Relaxed structures from a DFT study of Ti on Si's site at the C core of the 30° Shockley partial in SiC (F-43m)

They can include metastable forms and reference structures, such as a clean host or a free molecule. Learned potentials proposed many of the starting structures, and made any amorphous part.

The defect in the dipole's cell (C288Si287Ti), relaxed in r2SCAN:
576
Lattice="16.4965 -15.1155 0.7512 15.6266 15.1155 -0.6638 0 0 12.3218" pbc="T T T"
C 9.609 7.231 -0.271
Si 20.341 5.345 -0.167
C 20.322 7.224 -0.173
Si 11.405 7.854 -0.188
Si 22.092 7.857 -0.229
C 11.424 9.749 -0.167
C 16.854 2.197 -0.055
Si 13.276 2.827 -0.093
Si 18.618 2.83 -0.08
C 13.225 4.712 -0.142
C 18.573 4.713 -0.124
Si 15.005 5.338 -0.122
C 14.987 7.223 -0.132
Si 16.767 7.848 -0.128
C 16.769 9.732 -0.103
Si 13.219 10.371 -0.106
Si 18.545 10.354 -0.124
C 18.562 12.235 -0.072
Si 11.678 0.305 0.03
C 13.267 12.261 -0.035
Si 15.066 12.897 -0.016
C 9.99 -0.357 0.091
Si 9.991 -2.25 0.213
Si 20.632 -2.187 0.179
C 22.52 -5.332 0.319
C 8.281 -3.015 0.331
C 24.321 -2.759 0.334
Si 8.256 -4.83 0.354
Si 24.315 -4.68 0.388
C 6.463 -5.394 0.451
Si 4.7 -2.261 0.524
C 4.711 -0.396 0.573
Si 26.149 -2.173 0.654
Si 3.049 0.308 0.747
C 31.68 -0.322 0.848
Si 29.927 0.317 0.9
C 3.245 2.203 0.926
C 26.303 -0.286 0.956
Si 5.063 2.829 0.991
C 7.425 -0.545 1.115
Si 26.523 2.894 1.137
C 5.101 4.722 1.065
C 26.546 4.765 1.168
Si 6.91 5.324 1.194
Si 8.71 7.876 1.242
C 8.788 2.154 1.321
C 24.752 2.347 1.257
C 10.529 4.707 1.33
Si 22.995 5.387 1.286
C 22.984 7.254 1.293
Si 10.57 2.815 1.383
Si 21.272 2.845 1.401
C 15.904 4.711 1.427
C 21.236 4.728 1.364
Si 12.317 5.337 1.381
Si 17.679 5.339 1.416
C 12.306 7.227 1.366
C 17.659 7.223 1.407
Si 19.434 7.849 1.379
Si 14.094 7.852 1.406
C 14.106 9.742 1.433
C 19.431 9.731 1.399
Si 15.892 10.368 1.448
C 23.087 -0.309 1.491
Si 9.008 0.274 1.543
C 14.182 2.196 1.472
C 19.516 2.205 1.465
Si 15.953 2.826 1.473
C 15.932 12.258 1.511
Si 17.719 12.891 1.499
C 12.525 -0.323 1.613
C 17.845 -0.317 1.582
Si 14.281 0.311 1.58
Si 19.6 0.32 1.55
Si 24.727 0.528 1.592
C 14.402 -12.902 1.695
Si 16.185 -12.272 1.677
C 16.232 -10.382 1.734
Si 18.019 -9.755 1.748
C 14.446 -5.347 1.75
Si 16.22 -4.719 1.737
C 16.173 -2.833 1.686
Si 12.609 -2.208 1.699
Si 17.942 -2.202 1.683
Si 12.691 -9.737 1.78
C 12.691 -7.856 1.795
C 18.032 -7.864 1.767
Si 14.465 -7.231 1.765
Si 19.82 -7.237 1.804
C 19.811 -5.345 1.782
Si 10.887 -4.734 1.809
Si 21.598 -4.711 1.83
C 10.853 -2.85 1.77
C 21.556 -2.822 1.764
Si 7.369 -2.316 1.806
Si 23.333 -2.158 1.785
C 23.417 -7.882 1.921
Si 9.137 -7.25 1.893
C 9.125 -5.382 1.902
C 25.22 -5.328 1.965
Si 5.576 -4.761 2.008
C 5.586 -2.876 2.035
Si 27.026 -4.725 2.113
Ti 5.823 0.249 2.127
C 27.065 -2.833 2.189
Si 28.883 -2.216 2.265
C 2.189 -0.329 2.285
Si 0.44 0.314 2.331
C 29.028 -0.322 2.418
Si 27.296 0.324 2.505
C 6.003 2.247 2.556
C 27.378 2.225 2.647
Si 25.662 5.384 2.731
Si 7.826 2.771 2.792
Si 23.891 2.947 2.825
C 7.827 4.686 2.772
C 23.877 4.799 2.814
Si 9.614 5.332 2.843
C 9.613 7.237 2.81
Si 22.095 7.867 2.849
C 22.164 2.224 2.941
C 13.221 4.708 2.939
Si 20.343 5.349 2.913
C 14.988 7.224 2.949
C 20.324 7.229 2.907
Si 11.407 7.859 2.893
C 11.422 9.754 2.914
Si 22.223 0.332 3.041
C 11.483 2.187 2.966
C 16.857 2.198 3.024
Si 13.267 2.82 2.99
Si 18.619 2.831 2.999
C 18.575 4.715 2.956
Si 15.003 5.336 2.959
Si 16.769 7.851 2.953
C 16.776 9.739 2.978
Si 13.217 10.373 2.976
Si 18.556 10.364 2.959
C 13.259 12.264 3.049
C 18.592 12.254 3.012
C 15.192 -0.32 3.125
C 20.486 -0.309 3.118
Si 11.58 0.305 3.125
Si 16.945 0.312 3.108
Si 15.056 12.898 3.067
C 17.06 -12.905 3.207
Si 18.857 -12.277 3.224
C 13.51 -2.84 3.239
C 18.854 -2.831 3.248
Si 15.271 -2.205 3.213
C 9.78 -0.34 3.2
Si 13.529 -12.265 3.254
C 13.568 -10.376 3.304
C 18.907 -10.384 3.289
Si 20.703 -9.759 3.349
Si 15.347 -9.749 3.283
C 15.355 -7.861 3.302
Si 11.803 -7.235 3.347
Si 17.136 -7.234 3.303
C 11.786 -5.357 3.335
C 17.121 -5.346 3.287
Si 13.552 -4.722 3.29
Si 18.902 -4.718 3.305
Si 9.941 -2.217 3.301
Si 20.629 -2.193 3.264
C 10.033 -7.867 3.407
C 20.722 -7.862 3.359
Si 22.517 -7.236 3.434
C 22.522 -5.327 3.399
Si 8.217 -4.736 3.444
C 8.177 -2.815 3.434
C 24.331 -2.748 3.411
C 6.456 -5.373 3.531
Si 24.318 -4.675 3.467
Si 4.751 -2.24 3.643
Si 26.179 -2.185 3.732
C 4.866 -0.373 3.827
Si 3.121 0.304 3.84
C 31.652 -0.322 3.935
C 26.419 -0.317 4.048
Si 29.904 0.318 3.99
Si 24.773 0.527 3.957
C 3.258 2.204 4.003
Si 5.073 2.834 4.075
Si 26.538 2.901 4.222
C 5.1 4.729 4.151
C 26.552 4.77 4.249
C 24.781 2.341 4.342
Si 6.907 5.328 4.272
Si 8.71 7.878 4.322
C 8.751 2.135 4.421
C 10.52 4.697 4.413
C 21.235 4.729 4.445
Si 22.993 5.39 4.372
C 12.303 7.224 4.446
C 22.983 7.256 4.373
C 14.183 2.195 4.549
C 19.512 2.205 4.545
Si 10.553 2.8 4.472
Si 21.268 2.846 4.484
C 15.905 4.71 4.507
Si 12.313 5.331 4.463
Si 17.678 5.338 4.496
C 17.658 7.221 4.488
Si 19.432 7.847 4.46
Si 14.093 7.85 4.486
C 14.106 9.74 4.512
C 19.428 9.726 4.483
Si 15.892 10.368 4.528
C 23.196 -0.273 4.596
Si 14.282 0.309 4.64
Si 19.589 0.32 4.64
Si 15.953 2.825 4.552
C 15.931 12.258 4.587
Si 17.715 12.897 4.574
C 12.529 -0.327 4.658
C 17.837 -0.318 4.666
C 14.393 -12.902 4.777
Si 16.179 -12.27 4.758
C 16.229 -10.379 4.815
Si 18.016 -9.751 4.829
C 18.033 -7.86 4.848
Si 14.466 -7.23 4.847
C 14.447 -5.347 4.832
Si 16.22 -4.719 4.819
C 10.854 -2.857 4.824
C 16.172 -2.834 4.768
C 21.573 -2.808 4.844
Si 12.608 -2.212 4.766
Si 17.94 -2.202 4.765
Si 8.922 0.266 4.814
Si 12.694 -9.734 4.861
C 12.693 -7.855 4.877
Si 19.821 -7.232 4.885
C 9.126 -5.383 4.946
C 19.815 -5.339 4.863
Si 10.889 -4.737 4.875
Si 21.604 -4.702 4.911
Si 23.363 -2.139 4.873
C 23.417 -7.879 5.001
Si 9.136 -7.251 4.953
C 25.219 -5.327 5.046
Si 5.574 -4.773 5.101
Si 7.332 -2.297 5.092
Si 27.024 -4.725 5.199
C 5.577 -2.91 5.153
C 27.06 -2.833 5.283
C 2.174 -0.322 5.345
Si 28.876 -2.209 5.353
Si 0.434 0.317 5.396
Si 5.698 0.293 5.396
C 29.004 -0.315 5.522
Si 27.249 0.336 5.606
C 5.952 2.182 5.624
C 7.33 -0.487 5.674
C 27.377 2.229 5.733
Si 25.657 5.386 5.809
Si 7.795 2.762 5.878
Si 23.896 2.906 5.894
C 7.807 4.676 5.853
C 23.881 4.777 5.889
Si 9.605 5.324 5.924
C 9.608 7.231 5.89
Si 22.093 7.856 5.931
C 11.5 2.187 6.044
C 22.161 2.225 6.016
C 13.224 4.711 6.019
C 18.573 4.713 6.037
Si 15.005 5.337 6.039
Si 20.341 5.345 5.994
C 14.987 7.224 6.029
C 20.323 7.224 5.988
Si 16.768 7.85 6.033
Si 11.405 7.854 5.973
C 11.423 9.749 5.994
Si 18.548 10.361 6.038
Si 22.257 0.344 6.103
C 16.854 2.197 6.105
Si 13.274 2.826 6.069
Si 18.618 2.83 6.081
C 16.771 9.736 6.058
Si 13.219 10.371 6.055
C 18.567 12.247 6.092
C 13.265 12.261 6.127
Si 15.063 12.898 6.147
C 15.175 -0.32 6.206
C 20.503 -0.303 6.182
Si 11.666 0.301 6.194
Si 16.936 0.311 6.189
C 17.058 -12.902 6.283
Si 13.527 -12.266 6.339
Si 18.856 -12.272 6.299
C 13.501 -2.836 6.319
C 18.857 -2.829 6.327
Si 15.265 -2.205 6.293
Si 20.632 -2.187 6.34
C 9.971 -0.362 6.262
C 13.568 -10.376 6.386
C 18.905 -10.38 6.367
Si 20.701 -9.756 6.429
Si 15.347 -9.749 6.365
C 15.356 -7.861 6.383
C 20.72 -7.86 6.442
Si 11.799 -7.232 6.427
Si 17.137 -7.234 6.385
C 11.778 -5.352 6.415
C 17.122 -5.346 6.368
Si 13.548 -4.721 6.37
Si 18.903 -4.717 6.385
Si 9.988 -2.253 6.378
C 10.025 -7.856 6.485
Si 22.516 -7.237 6.515
C 22.52 -5.329 6.481
Si 8.254 -4.818 6.518
Si 24.315 -4.679 6.55
C 8.274 -2.996 6.507
C 24.321 -2.759 6.495
C 6.465 -5.396 6.611
Si 4.705 -2.234 6.711
Si 26.149 -2.173 6.815
C 4.728 -0.338 6.848
Si 3.04 0.319 6.919
C 31.672 -0.321 7.015
C 26.302 -0.285 7.117
Si 29.922 0.318 7.063
C 3.234 2.212 7.086
Si 5.055 2.824 7.151
C 5.097 4.717 7.23
Si 26.523 2.893 7.298
C 26.546 4.764 7.328
C 7.367 -0.503 7.42
C 24.752 2.347 7.418
Si 6.904 5.322 7.356
Si 22.996 5.385 7.446
Si 8.708 7.874 7.404
C 8.786 2.146 7.479
Si 10.567 2.81 7.545
C 10.526 4.702 7.49
C 21.236 4.727 7.525
Si 12.315 5.335 7.543
C 12.305 7.226 7.527
C 22.985 7.251 7.453
Si 19.433 7.848 7.539
C 14.182 2.195 7.632
C 19.516 2.205 7.625
Si 15.953 2.825 7.633
Si 21.272 2.845 7.561
C 15.904 4.71 7.587
Si 17.678 5.339 7.577
C 17.658 7.222 7.568
Si 14.093 7.852 7.567
C 14.105 9.742 7.594
C 19.431 9.729 7.559
Si 15.892 10.369 7.61
C 17.845 -0.318 7.742
C 23.087 -0.309 7.652
Si 9.002 0.268 7.721
Si 14.282 0.31 7.738
Si 19.6 0.32 7.711
C 15.931 12.259 7.673
Si 17.718 12.894 7.661
Si 16.183 -12.271 7.839
C 16.173 -2.834 7.846
Si 17.942 -2.202 7.843
C 12.528 -0.326 7.77
Si 24.726 0.529 7.753
C 14.399 -12.901 7.857
C 16.23 -10.38 7.897
Si 18.016 -9.753 7.911
Si 12.691 -9.737 7.94
C 18.031 -7.862 7.93
Si 14.465 -7.231 7.926
C 14.447 -5.347 7.91
C 19.81 -5.344 7.945
Si 16.22 -4.719 7.898
C 10.858 -2.856 7.928
C 21.556 -2.821 7.925
Si 12.611 -2.211 7.858
Si 23.333 -2.158 7.947
C 12.691 -7.857 7.955
Si 19.819 -7.235 7.967
Si 10.89 -4.737 7.968
Si 21.597 -4.71 7.992
Si 7.359 -2.309 7.989
C 23.415 -7.883 8.083
Si 9.138 -7.253 8.051
C 9.128 -5.386 8.058
C 25.22 -5.329 8.126
Si 5.577 -4.768 8.166
C 5.591 -2.898 8.195
Si 27.025 -4.726 8.274
Si 5.797 0.273 8.283
C 27.064 -2.833 8.35
Si 28.881 -2.216 8.426
C 2.182 -0.327 8.449
Si 0.436 0.315 8.495
C 29.025 -0.322 8.581
Si 27.294 0.324 8.668
C 5.991 2.152 8.679
C 27.377 2.225 8.808
Si 7.819 2.745 8.944
C 7.814 4.665 8.931
Si 25.662 5.383 8.891
Si 23.891 2.947 8.986
C 23.877 4.798 8.975
Si 9.608 5.321 9.003
C 9.608 7.229 8.97
Si 22.096 7.861 9.009
C 11.486 2.184 9.125
C 22.164 2.224 9.102
C 13.221 4.707 9.1
C 18.575 4.714 9.116
Si 15.004 5.336 9.12
Si 20.343 5.347 9.073
C 14.988 7.223 9.109
C 20.325 7.227 9.067
Si 11.404 7.855 9.053
Si 16.769 7.851 9.113
C 16.777 9.739 9.138
C 11.42 9.751 9.075
Si 13.215 10.371 9.137
Si 18.559 10.365 9.118
Si 22.223 0.332 9.202
C 16.857 2.198 9.184
Si 13.268 2.82 9.151
Si 18.62 2.831 9.16
C 13.257 12.263 9.209
C 18.6 12.257 9.169
Si 15.054 12.897 9.228
C 15.194 -0.32 9.284
C 20.485 -0.309 9.279
Si 11.592 0.301 9.283
Si 16.946 0.312 9.268
C 17.058 -12.904 9.369
Si 13.528 -12.265 9.416
Si 18.855 -12.275 9.384
Si 15.346 -9.748 9.445
C 17.12 -5.346 9.449
C 13.512 -2.84 9.399
C 18.853 -2.831 9.41
Si 15.273 -2.205 9.373
Si 20.628 -2.193 9.426
C 9.805 -0.348 9.355
C 13.567 -10.375 9.466
C 18.905 -10.384 9.452
Si 20.702 -9.763 9.51
C 15.354 -7.86 9.464
C 20.721 -7.865 9.522
Si 11.803 -7.237 9.507
Si 17.135 -7.234 9.465
C 11.787 -5.359 9.495
Si 13.553 -4.723 9.45
Si 18.901 -4.717 9.466
Si 9.95 -2.225 9.459
C 10.034 -7.87 9.566
Si 22.516 -7.238 9.595
C 22.521 -5.329 9.561
Si 8.223 -4.748 9.6
Si 24.317 -4.677 9.629
C 8.189 -2.836 9.588
C 24.33 -2.749 9.572
C 6.459 -5.383 9.688
Si 4.768 -2.247 9.78
Si 26.178 -2.185 9.893
C 4.947 -0.353 9.87
Si 3.145 0.299 9.975
C 31.649 -0.323 10.096
Si 24.772 0.527 10.119
C 26.417 -0.318 10.21
Si 29.902 0.318 10.152
C 3.263 2.195 10.158
Si 5.076 2.803 10.223
C 5.106 4.704 10.303
Si 26.537 2.901 10.384
C 26.551 4.77 10.411
Si 6.908 5.318 10.432
C 24.781 2.341 10.504
Si 22.993 5.389 10.534
C 22.983 7.254 10.535
Si 8.708 7.874 10.483
C 8.757 2.125 10.575
Si 10.556 2.797 10.631
Si 21.268 2.846 10.645
C 10.52 4.694 10.573
C 21.234 4.728 10.606
Si 12.312 5.33 10.623
C 12.303 7.223 10.606
C 17.658 7.221 10.648
Si 14.092 7.85 10.646
Si 19.432 7.845 10.62
C 19.428 9.723 10.642
C 14.185 2.196 10.71
C 19.512 2.205 10.706
Si 15.955 2.826 10.712
C 15.905 4.71 10.667
Si 17.679 5.338 10.657
C 14.105 9.74 10.673
Si 15.892 10.367 10.688
C 15.932 12.257 10.746
Si 17.719 12.892 10.73
C 12.539 -0.327 10.818
C 17.837 -0.317 10.828
C 23.196 -0.273 10.757
Si 14.288 0.31 10.8
Si 19.589 0.32 10.801
C 14.393 -12.902 10.938
Si 16.179 -12.27 10.919
C 16.171 -2.833 10.93
Si 12.612 -2.212 10.926
Si 17.939 -2.202 10.927
Si 8.95 0.255 10.95
C 16.228 -10.38 10.977
Si 18.016 -9.752 10.991
Si 12.694 -9.734 11.023
C 12.692 -7.854 11.039
C 18.032 -7.861 11.01
Si 14.466 -7.23 11.008
Si 19.82 -7.234 11.046
C 14.446 -5.346 10.994
C 19.814 -5.34 11.024
Si 10.89 -4.74 11.036
Si 16.219 -4.718 10.981
C 10.859 -2.859 10.984
C 21.573 -2.808 11.005
Si 23.362 -2.14 11.034
Si 9.138 -7.256 11.113
C 9.13 -5.393 11.104
Si 21.604 -4.703 11.072
C 23.416 -7.886 11.161
C 25.218 -5.33 11.207
Si 7.35 -2.323 11.226
Si 5.576 -4.78 11.254
C 5.585 -2.918 11.297
Si 27.023 -4.727 11.36
C 27.06 -2.834 11.444
Si 28.876 -2.21 11.514
C 2.19 -0.325 11.486
Si 0.443 0.315 11.548
Si 5.743 0.267 11.511
C 29.003 -0.316 11.683
C 7.378 -0.517 11.774
Si 27.248 0.336 11.767
C 5.966 2.162 11.784
C 27.377 2.23 11.894
Si 7.806 2.758 12.035
C 7.81 4.672 12.012
Si 25.657 5.386 11.972
Si 23.896 2.906 12.055
C 23.881 4.777 12.051
Si 9.607 5.324 12.085
C 11.504 2.189 12.204
C 22.16 2.226 12.177
C 20.502 -0.304 12.343
Si 22.257 0.343 12.265
C 17.063 -12.905 12.442
C 15.175 -0.319 12.369
Si 16.936 0.312 12.351
Si 13.527 -12.266 12.5
Si 18.863 -12.28 12.457
C 13.568 -10.376 12.547
C 18.909 -10.387 12.527
Si 15.347 -9.749 12.526
C 15.356 -7.861 12.544
Si 17.136 -7.234 12.546
C 17.122 -5.346 12.529
Si 13.547 -4.72 12.532
Si 18.903 -4.717 12.546
C 13.501 -2.835 12.482
C 18.857 -2.829 12.488
Si 15.265 -2.204 12.455
Si 20.704 -9.765 12.582
C 10.024 -7.855 12.648
C 20.722 -7.867 12.598
Si 11.798 -7.231 12.589
C 11.777 -5.351 12.578
Si 22.516 -7.24 12.674
